[DFT-PBE] Fe9In2GeC3 (P-3m1) (remark: doubtful: it includes the strain energy of another functional's geometry): ΔH_mix relative to Fe3InC (Pm-3m) and Fe3GeC (Pm-3m) = -2.545 meV/atom